DFT results

compound	case	theory	remark	result
(101) face of alpha-cristobalite (SiO<sub>2</sub>) bearing 4.9 fluorine atoms per square nanometer	surface F atom (bonded to Zr of the adsorbate; 0.7 Å above the adsorbate-free surface's top heavy atom) beside reacted ZrCp(NMe2)3 (split into C9H17FN2Zr (with F from the slab, with no bond to the surface) and C2H6N (on Si)), coverage 0.61 per nm²	r²SCAN ΔSCF on r²SCAN+rVV10 geometries	its lab check passed, but had no case like this; other products may be lower	core-level F 1s binding energy (from the vacuum level of the adsorbate-free surface, calibrated to one measured line) 689.80 eV
HfCp(NMe2)3 adsorbed on Si(100)-(2×1), with one NH2 and one H on each dimer, and every NH2 on the same side of the row	coverage 0.85 per nm², intact	r²SCAN+rVV10	-	shortest hydrogen bond (N-H···N, from the surface's H to the acceptor) 2.24 Å; largest change in Hf-C bond length on adsorption -0.041 Å; largest change in Hf-N bond length on adsorption 0.016 Å; largest change in C-N bond length on adsorption 0.011 Å
reaction Rh(cod)(Cp)* → Rh(Cp)* + cod* on Rh(211) precovered with 7.3 CO per nm²	1.78 nm² cell, cod: 1,5-cyclooctadiene	r²SCAN+rVV10//rev-vdW-DF2	the same calculation in rev-vdW-DF2 missed its lab check on clean surfaces' barriers; the barrier may be far too high, as the path may not begin at the reactant's lowest pose; DFT didn't follow the whole path; the slab's lower magnetic state isn't used; the clean surface's value is doubtful	energy of the transition state less that on the clean surface, both relative to the gas 1.66 eV
clean (10-10)-oriented GaN surface	surface N atom (bonded to 3 Ga, and to C of the adsorbate; 0.1 Å below the adsorbate-free surface's top heavy atom) beside intact adsorbed CoCp(CO)2, coverage 1.01 per nm²	PBEsol ΔSCF on r²SCAN+rVV10 geometries	its lab check passed, but had no case like this	core-level N 1s binding energy (from the vacuum level of the adsorbate-free surface, calibrated to one measured line) 402.91 eV; core-level N 1s binding-energy shift (relative to the substrate's own line) 0.83 eV
outward O diffusion at ZrSi<sub>2</sub>(021) (Si-terminated)	axes c < a < b, the most weakly bound atom of an adsorbed layer of 9.8 O atoms/nm² (6 per cell), with the others left on the surface, from its most stable site up to 2.58 Å deep to that on the surface	RPBE on rescaled rev-vdW-DF2 geometries	not checked against measurements; metastable, as a structure with a displaced host atom lies lower; magnetic, but relaxed without spin	overall barrier (without zero-point energy) 0.27 eV
monoclinic Ga<sub>2</sub>O<sub>3</sub>	iron at an interstitial site (Fe<sub>i</sub>), charge +3, 5 unpaired electrons	r²SCAN + T-matrix	not checked against measurements; the defect's scattering is probably a little low; a charged defect's resonance can depend on the cell's size; leaves out scattering by the defect's spin or reorientation	lowest resonant phonon-scattering frequency (sharp or broad, from the scattering phase shifts) 2.2 THz
product complex of the gas-phase protolysis MnCp2 + HBr → MnCpBr + CpH	sextet	r²SCAN-D4//ωB97X-D3(BJ)	not checked against measurements; a ground state's spin is unsure	enthalpy at 298 K relative to the separated reactants -100.4 kJ/mol
SiH<sub>4</sub>* → SiH<sub>3</sub>* + H* on Co/Si-terminated CoSi(100) with 0.6 iPr-dad per nm²	1.56 nm² cell, iPr-dad: 1,4-diisopropyl-1,4-diazabutadiene	harmonic transition-state theory on RPBE//rev-vdW-DF2	an adsorbed state may be short-lived; the saddle has no imaginary mode on a rigid slab; the saddle is mainly another motion than the bond's breaking	log10 of the forward rate constant in s⁻¹ (200 °C) 10.5; log10 of the forward rate constant in s⁻¹ (300 °C) 10.8; log10 of the forward rate constant in s⁻¹ (400 °C) 11.0